crystal & system & functional & remark & result \\
\hline
Fd-3m Ge_(1−x)Ga_x with x = 1.85% (8.1×10²⁰ substitutional Ga atoms per cm³) & periodic arrangement of neutral dopant atoms, undoped bulk r2SCAN cell dimensions, without spin-orbit coupling, E_CBM evaluated at L & TASK on r2SCAN geometries & the same calculation in HSE06 missed its lab check & optical band gap widening of the undoped host with the same number of holes in the rigid-band model 0.735 eV; conductivity effective mass of the undoped host with the same number of holes in the rigid-band model 0.274 mₑ; unscreened free-carrier plasma energy from rigid emptying of the undoped host's valence bands to the same hole concentration 2.02 eV \\
P63mc phase of GaN incorporating 1.2×10²¹ Be atoms per cm³ in place of 2.78% of its Ga atoms & periodically repeated neutral dopants, lattice constants fixed at the undoped r2SCAN values, no SOC & HSE06 on r2SCAN geometries & this method missed its lab check & optical band gap widening of the undoped host with the same number of holes in the rigid-band model 0.297 eV; conductivity effective mass of the undoped host with the same number of holes in the rigid-band model 1.36 mₑ; unscreened free-carrier plasma energy from rigid emptying of the undoped host's valence bands to the same hole concentration 1.11 eV \\
crystalline InGaZnO4 (R3m) at a substitutional W doping level of 1.4×10²¹/cm³ (Zn-site fraction 11.1%) & crystal with separate Ga and Zn layers, neutral dopants in a periodic supercell, undoped r2SCAN lattice parameters, Cs site symmetry, without SOC & TASK on r2SCAN geometries & the same calculation in HSE06 missed its lab check & rigid-band blue shift of the absorption edge of the undoped host at the same electron density 1.798 eV; rigid-band electron optical effective mass of the undoped host at equal carrier density 0.639 mₑ; bare plasma frequency ωp of the pristine host under rigid-band n-type doping to the same carrier density 2.43 eV \\
crystalline InGaZnO4 (R3m) at a substitutional H doping level of 3.1×10²¹/cm³ (O-site fraction 6.25%) & crystal with Ga and Zn in separate layers, periodic array of neutral dopants, site beside 1 Ga and 3 Zn, at the undoped r2SCAN lattice, no spin-orbit coupling & LAK on r2SCAN geometries & the same calculation in HSE06 missed its lab check & rigid-band blue shift of the absorption edge of the undoped host at the same electron density 1.960 eV; rigid-band electron optical effective mass of the undoped host at equal carrier density 0.646 mₑ; bare plasma frequency ωp of the pristine host under rigid-band n-type doping to the same carrier density 2.56 eV \\
InGaZnO4 (space group R3m) with 4% Sn substitution on the Ga sublattice (4.9×10²⁰ cm⁻³) & crystal with separate Ga and Zn layers, neutral dopants in a periodic supercell, undoped r2SCAN lattice parameters, without SOC & r²SCAN & the same calculation in HSE06 missed its lab check & rigid-band blue shift of the absorption edge of the undoped host at the same electron density 0.794 eV; rigid-band electron optical effective mass of the undoped host at equal carrier density 0.354 mₑ; bare plasma frequency ωp of the pristine host under rigid-band n-type doping to the same carrier density 1.38 eV \\
GaAs (space group F-43m) doped with 8.1×10²⁰ cm⁻³ Ge occupying 3.7% of the As sublattice & periodically repeated neutral dopants, lattice constants fixed at the undoped r2SCAN values, no SOC & LAK on r2SCAN geometries & the same calculation in HSE06 missed its lab check & optical band gap widening of the undoped host with the same number of holes in the rigid-band model 0.454 eV; conductivity effective mass of the undoped host with the same number of holes in the rigid-band model 0.431 mₑ; unscreened free-carrier plasma energy from rigid emptying of the undoped host's valence bands to the same hole concentration 1.61 eV \\
InAs (space group F-43m) doped with 5.6×10²⁰ cm⁻³ Zn occupying 3.12% of the In sublattice & without spin-orbit coupling, r2SCAN+rVV10 cell size and shape kept as before doping, periodically spaced neutral dopants & HSE06 on r2SCAN geometries & this method missed its lab check & energy upshift ΔE of the fundamental absorption edge 0.376 eV; hole Drude effective mass 0.452 mₑ; bare plasma energy 1.30 eV \\
P63mc phase of GaN incorporating 1.2×10²¹ Ge atoms per cm³ in place of 2.78% of its Ga atoms & periodically repeated neutral dopants, lattice constants fixed at the undoped r2SCAN values, no SOC & TASK on r2SCAN geometries & the same calculation in HSE06 missed its lab check & rigid-band blue shift of the absorption edge of the undoped host at the same electron density 1.516 eV; rigid-band electron optical effective mass of the undoped host at equal carrier density 0.445 mₑ; bare plasma frequency ωp of the pristine host under rigid-band n-type doping to the same carrier density 1.95 eV \\
β-Ga2O3 (C2/m) with substitutional Si_Ga at a concentration of 3.2×10²¹ cm⁻³ (8.33% of Ga sites) & r2SCAN cell dimensions of the dopant-free crystal, periodic neutral dopants on 4-coordinate sites with O ligands, spin-orbit effects excluded & r²SCAN & the same calculation in HSE06 missed its lab check & rigid-band blue shift of the absorption edge of the undoped host at the same electron density 1.910 eV; rigid-band electron optical effective mass of the undoped host at equal carrier density 0.593 mₑ; bare plasma frequency ωp of the pristine host under rigid-band n-type doping to the same carrier density 2.72 eV \\
crystalline InGaZnO4 (R3m) at a substitutional Ti doping level of 1.4×10²¹/cm³ (Zn-site fraction 11.1%) & crystal with separate Ga and Zn layers, neutral dopants in a periodic supercell, undoped r2SCAN lattice parameters, without SOC & TASK on r2SCAN geometries & the same calculation in HSE06 missed its lab check & rigid-band blue shift of the absorption edge of the undoped host at the same electron density 1.265 eV; rigid-band electron optical effective mass of the undoped host at equal carrier density 0.476 mₑ; bare plasma frequency ωp of the pristine host under rigid-band n-type doping to the same carrier density 1.99 eV \\
F-43m phase of GaAs with Zn-for-Ga substitution at 6.25% of the Ga positions (doping level 1.4×10²¹ cm⁻³) & periodically repeated neutral dopants, lattice constants fixed at the undoped r2SCAN values, no SOC & LAK on r2SCAN geometries & the same calculation in HSE06 missed its lab check & energy upshift ΔE of the fundamental absorption edge 0.586 eV; hole Drude effective mass 0.457 mₑ; bare plasma energy 2.04 eV \\
β-Ga2O3 (C2/m) with substitutional Zr_Ga at a concentration of 1.6×10²¹ cm⁻³ (4.17% of Ga sites) & neutral dopant in a periodic supercell, site coordinated by 6 O, undoped r2SCAN lattice parameters, Cs site symmetry, without SOC & TASK on r2SCAN geometries & the same calculation in HSE06 missed its lab check & rigid-band blue shift of the absorption edge of the undoped host at the same electron density 1.293 eV; rigid-band electron optical effective mass of the undoped host at equal carrier density 0.492 mₑ; bare plasma frequency ωp of the pristine host under rigid-band n-type doping to the same carrier density 2.11 eV \\
Fd-3m Ge_(1−x)B_x with x = 1.85% (8.1×10²⁰ substitutional B atoms per cm³) & periodic arrangement of neutral dopant atoms, undoped bulk r2SCAN cell dimensions, without spin-orbit coupling, E_CBM evaluated at L & r²SCAN & the same calculation in HSE06 missed its lab check & blue shift of the absorption edge of the undoped host at the same hole concentration in jellium 0.685 eV; optical effective mass m*_opt of the dopant-free host with as many holes and a uniform neutralizing background 0.294 mₑ; unscreened plasma energy of the undoped host at the same hole concentration with a jellium background 1.95 eV \\
InGaZnO4 (space group R3m) with 6.25% Ta substitution on the Ga sublattice (7.7×10²⁰ cm⁻³) & crystal with separate Ga and Zn layers, neutral dopants in a periodic supercell, undoped r2SCAN lattice parameters, without SOC & r²SCAN & the same calculation in HSE06 missed its lab check & rigid-band blue shift of the absorption edge of the undoped host at the same electron density 1.439 eV; rigid-band electron optical effective mass of the undoped host at equal carrier density 0.498 mₑ; bare plasma frequency ωp of the pristine host under rigid-band n-type doping to the same carrier density 2.06 eV \\
β-Ga2O3 (space group C2/m) doped with 6.3×10²⁰ cm⁻³ F substituting for 1.11% of the O & ordered neutral dopants, 3 Ga neighbors (1 tetrahedral), undoped-host lattice (r2SCAN), site sym. m, w/o SOC & TASK on r2SCAN geometries & the same calculation in HSE06 missed its lab check; another form is close in energy, and other methods may prefer it & rigid-band blue shift of the absorption edge of the undoped host at the same electron density 0.781 eV; rigid-band electron optical effective mass of the undoped host at equal carrier density 0.406 mₑ; bare plasma frequency ωp of the pristine host under rigid-band n-type doping to the same carrier density 1.47 eV \\
Ge (Fd-3m) with Al on 1.85% of the Ge sites (8.1×10²⁰ cm⁻³) & periodic array of neutral dopants, at the undoped r2SCAN lattice, no spin-orbit coupling, conduction band edge taken at L & HSE06 on r2SCAN geometries & this method missed its lab check & energy upshift ΔE of the fundamental absorption edge 0.625 eV; hole Drude effective mass 0.296 mₑ; bare plasma energy 1.94 eV \\
InP (space group F-43m) doped with 6.1×10²⁰ cm⁻³ Be occupying 3.12% of the In sublattice & without spin-orbit coupling, r2SCAN+rVV10 cell size and shape kept as before doping, periodically spaced neutral dopants & HSE06 on r2SCAN geometries & this method missed its lab check & optical band gap widening of the undoped host with the same number of holes in the rigid-band model 0.337 eV; conductivity effective mass of the undoped host with the same number of holes in the rigid-band model 0.496 mₑ; unscreened free-carrier plasma energy from rigid emptying of the undoped host's valence bands to the same hole concentration 1.31 eV \\
InGaZnO4 (space group R3m) with 6.25% Si substitution on the Zn sublattice (7.7×10²⁰ cm⁻³) & crystal with separate Ga and Zn layers, neutral dopants in a periodic supercell, undoped r2SCAN lattice parameters, Cs site symmetry, without SOC & r²SCAN & the same calculation in HSE06 missed its lab check & rigid-band blue shift of the absorption edge of the undoped host at the same electron density 1.439 eV; rigid-band electron optical effective mass of the undoped host at equal carrier density 0.498 mₑ; bare plasma frequency ωp of the pristine host under rigid-band n-type doping to the same carrier density 2.06 eV \\
GaN (P63mc) with Sn on 2.08% of the Ga sites (9.2×10²⁰ cm⁻³) & periodic array of neutral dopants, at the undoped r2SCAN lattice, no spin-orbit coupling & TASK on r2SCAN geometries & the same calculation in HSE06 missed its lab check & rigid-band blue shift of the absorption edge of the undoped host at the same electron density 1.313 eV; rigid-band electron optical effective mass of the undoped host at equal carrier density 0.406 mₑ; bare plasma frequency ωp of the pristine host under rigid-band n-type doping to the same carrier density 1.76 eV \\
InAs (F-43m) with Be on 3.7% of the In sites (6.6×10²⁰ cm⁻³) & periodic array of neutral dopants, at the undoped r2SCAN+rVV10 lattice, no spin-orbit coupling & HSE06 on r2SCAN geometries & this method missed its lab check & energy upshift ΔE of the fundamental absorption edge 0.427 eV; hole Drude effective mass 0.464 mₑ; bare plasma energy 1.40 eV \\
Fd-3m Ge_(1−x)Bi_x with x = 1.85% (8.1×10²⁰ substitutional Bi atoms per cm³) & periodic arrangement of neutral dopant atoms, undoped bulk r2SCAN cell dimensions, without spin-orbit coupling, E_CBM evaluated at L & TASK on r2SCAN geometries & the same calculation in HSE06 missed its lab check & rigid-band blue shift of the absorption edge of the undoped host at the same electron density 0.584 eV; rigid-band electron optical effective mass of the undoped host at equal carrier density 0.171 mₑ; bare plasma frequency ωp of the pristine host under rigid-band n-type doping to the same carrier density 2.56 eV \\
F-43m phase of GaAs with Te-for-As substitution at 6.25% of the As positions (doping level 1.4×10²¹ cm⁻³) & periodically repeated neutral dopants, lattice constants fixed at the undoped r2SCAN values, no SOC & LAK on r2SCAN geometries & the same calculation in HSE06 missed its lab check & rigid-band blue shift of the absorption edge of the undoped host at the same electron density 0.758 eV; rigid-band electron optical effective mass of the undoped host at equal carrier density 0.249 mₑ; bare plasma frequency ωp of the pristine host under rigid-band n-type doping to the same carrier density 2.76 eV \\
GaAs (space group F-43m) doped with 6.9×10²⁰ cm⁻³ Sn occupying 3.12% of the Ga sublattice & periodically repeated neutral dopants, lattice constants fixed at the undoped r2SCAN values, no SOC & r²SCAN & the same calculation in HSE06 missed its lab check; the sampled k-points may miss some valleys & absorption-edge blueshift for the pristine host with as many added electrons and a uniform compensating background 0.791 eV; electron optical effective mass (undoped host, same electron concentration, jellium background) 0.198 mₑ; Drude plasma frequency of the pristine host with the same electron concentration and a uniform compensating background 2.19 eV \\
InP (space group F-43m) doped with 7.3×10²⁰ cm⁻³ Mg occupying 3.7% of the In sublattice & without spin-orbit coupling, r2SCAN+rVV10 cell size and shape kept as before doping, periodically spaced neutral dopants & TASK on r2SCAN geometries & the same calculation in HSE06 missed its lab check & optical band gap widening of the undoped host with the same number of holes in the rigid-band model 0.368 eV; conductivity effective mass of the undoped host with the same number of holes in the rigid-band model 0.500 mₑ; unscreened free-carrier plasma energy from rigid emptying of the undoped host's valence bands to the same hole concentration 1.42 eV \\
Ge (Fd-3m) with P on 0.781% of the Ge sites (3.4×10²⁰ cm⁻³) & periodic array of neutral dopants, at the undoped r2SCAN lattice, no spin-orbit coupling, conduction band edge taken at L & r²SCAN & the same calculation in HSE06 missed its lab check & rigid-band blue shift of the absorption edge of the undoped host at the same electron density 0.373 eV; rigid-band electron optical effective mass of the undoped host at equal carrier density 0.146 mₑ; bare plasma frequency ωp of the pristine host under rigid-band n-type doping to the same carrier density 1.80 eV \\
InAs (space group F-43m) doped with 5.6×10²⁰ cm⁻³ S occupying 3.12% of the As sublattice & without spin-orbit coupling, r2SCAN+rVV10 cell size and shape kept as before doping, periodically spaced neutral dopants & TASK on r2SCAN geometries & the same calculation in HSE06 missed its lab check; the sampled k-points may miss some valleys & absorption-edge blueshift for the pristine host with as many added electrons and a uniform compensating background 1.363 eV; electron optical effective mass (undoped host, same electron concentration, jellium background) 0.261 mₑ; Drude plasma frequency of the pristine host with the same electron concentration and a uniform compensating background 1.71 eV \\
Ge (Fd-3m) with In on 1.85% of the Ge sites (8.1×10²⁰ cm⁻³) & periodic array of neutral dopants, at the undoped r2SCAN lattice, no spin-orbit coupling, conduction band edge taken at L & HSE06 on r2SCAN geometries & this method missed its lab check & blue shift of the absorption edge of the undoped host at the same hole concentration in jellium 0.656 eV; optical effective mass m*_opt of the dopant-free host with as many holes and a uniform neutralizing background 0.293 mₑ; unscreened plasma energy of the undoped host at the same hole concentration with a jellium background 1.95 eV \\
Fd-3m Ge_(1−x)B_x with x = 1.56% (6.8×10²⁰ substitutional B atoms per cm³) & periodic arrangement of neutral dopant atoms, undoped bulk r2SCAN cell dimensions, without spin-orbit coupling, E_CBM evaluated at L & HSE06 on r2SCAN geometries & this method missed its lab check & blue shift of the absorption edge of the undoped host at the same hole concentration in jellium 0.588 eV; optical effective mass m*_opt of the dopant-free host with as many holes and a uniform neutralizing background 0.289 mₑ; unscreened plasma energy of the undoped host at the same hole concentration with a jellium background 1.80 eV \\
P6₃mc phase of GaN with 2.08% of its gallium atoms replaced by magnesium (9.2×10²⁰ cm⁻³) & periodically repeated neutral dopants, lattice constants fixed at the undoped r2SCAN values, no SOC & TASK on r2SCAN geometries & the same calculation in HSE06 missed its lab check & optical band gap widening of the undoped host with the same number of holes in the rigid-band model 0.235 eV; conductivity effective mass of the undoped host with the same number of holes in the rigid-band model 1.41 mₑ; unscreened free-carrier plasma energy from rigid emptying of the undoped host's valence bands to the same hole concentration 0.946 eV \\
P63mc phase of GaN incorporating 2.7×10²¹ Si atoms per cm³ in place of 6.25% of its Ga atoms & periodically repeated neutral dopants, lattice constants fixed at the undoped r2SCAN values, no SOC & LAK on r2SCAN geometries & the same calculation in HSE06 missed its lab check & rigid-band blue shift of the absorption edge of the undoped host at the same electron density 2.174 eV; rigid-band electron optical effective mass of the undoped host at equal carrier density 0.626 mₑ; bare plasma frequency ωp of the pristine host under rigid-band n-type doping to the same carrier density 2.46 eV \\
crystalline InGaZnO4 (R3m) at a substitutional Ti doping level of 3.1×10²¹/cm³ (In-site fraction 25%) & crystal with separate Ga and Zn layers, neutral dopants in a periodic supercell, undoped r2SCAN lattice parameters, without SOC & TASK on r2SCAN geometries & the same calculation in HSE06 missed its lab check; dopant states pin the Fermi level, so the carrier count is an estimate & rigid-band blue shift of the absorption edge of the undoped host at the same electron density 0.405 eV; rigid-band electron optical effective mass of the undoped host at equal carrier density 0.324 mₑ; bare plasma frequency ωp of the pristine host under rigid-band n-type doping to the same carrier density 0.885 eV \\
InAs (space group F-43m) doped with 5.6×10²⁰ cm⁻³ Ge occupying 3.12% of the As sublattice & without spin-orbit coupling, r2SCAN+rVV10 cell size and shape kept as before doping, periodically spaced neutral dopants & LAK on r2SCAN geometries & the same calculation in HSE06 missed its lab check & optical band gap widening of the undoped host with the same number of holes in the rigid-band model 0.353 eV; conductivity effective mass of the undoped host with the same number of holes in the rigid-band model 0.490 mₑ; unscreened free-carrier plasma energy from rigid emptying of the undoped host's valence bands to the same hole concentration 1.25 eV \\